First-principles data

* parallel bilayer of WS2 with its upper layer shifted 1/6 of the cell's long diagonal from AbA AbA stacking, at -4% biaxial strain, sites lettered from the bottom, anions in capitals, AbA BcB is at 1/3: r2SCAN+rVV10 (remark: not checked against measurements) energy difference ΔE with respect to the AbA BcB stacking order 35.27 meV per unit cell, interlayer gap Δz between the interfacial atomic planes 3.487 Å, potential step ΔV (upper minus lower vacuum) -6.8 mV
* a bilayer of H-WSTe (S-W-Te from the bottom) on MoSe2 in AbA CaC stacking, sites lettered from the bottom, anions in capitals, strained to a common lattice: HSE06-D3(BJ) on r2SCAN+rVV10 geometries (remark: not checked against measurements; sensitive to the layer spacing, which this method didn't relax) energy difference ΔE with respect to the AbA BcB stacking order 10.37 meV per unit cell
* parallel-stacked bilayer MoSe2 at the midpoint of the sliding path from AbA BcB to AbA CaC, anion sites in capitals, lowest plane first, at a biaxial strain of -2%: r2SCAN+rVV10 (remark: not checked against measurements) energy difference ΔE with respect to the AbA BcB stacking order 13.69 meV per unit cell, interlayer gap Δz between the interfacial atomic planes 3.390 Å
* bilayer of MoSSe (S-Mo-Se from the bottom) on WSe2 with its upper layer shifted 5/12 of the cell's long diagonal from AbA AbA stacking, sites lettered from the bottom, anions in capitals, strained to a common lattice, AbA BcB is at 1/3: r2SCAN+rVV10 (remark: not checked against measurements) energy difference ΔE with respect to the AbA BcB stacking order 10.04 meV per unit cell, interlayer gap Δz between the interfacial atomic planes 3.213 Å, potential step ΔV (upper minus lower vacuum) 581.9 mV
* parallel bilayer of H-MoTe2 in AbA AbA stacking, atomic planes listed from the bottom, A/B/C for anions and a/b/c for cations: optB86b-vdW (remark: not checked against measurements; sensitive to the choice of valence shells) energy difference ΔE with respect to the AbA BcB stacking order 90.45 meV per unit cell, interlayer gap Δz between the interfacial atomic planes 4.172 Å
* parallel-stacked bilayer MoS2 at the midpoint of the sliding path from AbA BcB to AbA CaC, anion sites in capitals, lowest plane first, at a biaxial strain of +2%: HSE06-D3(BJ) on r2SCAN+rVV10 geometries (remark: not checked against measurements; sensitive to the layer spacing, which this method didn't relax) energy difference ΔE with respect to the AbA BcB stacking order 25.80 meV per unit cell
* a bilayer of WSSe (Se-W-S from the bottom) on MoSSe (S-Mo-Se from the bottom) in AbA CaC stacking, sites lettered from the bottom, anions in capitals, strained to a common lattice: rev-vdW-DF2 (remark: not checked against measurements; sensitive to the choice of valence shells) energy difference ΔE with respect to the AbA BcB stacking order -0.87 meV per unit cell, interlayer gap Δz between the interfacial atomic planes 3.222 Å
* parallel-stacked bilayer WSe2 at the midpoint of the sliding path from AbA BcB to AbA CaC, atomic planes listed from the bottom, A/B/C for anions and a/b/c for cations: r2SCAN+rVV10 (remark: not checked against measurements) energy difference ΔE with respect to the AbA BcB stacking order 14.36 meV per unit cell, interlayer gap Δz between the interfacial atomic planes 3.390 Å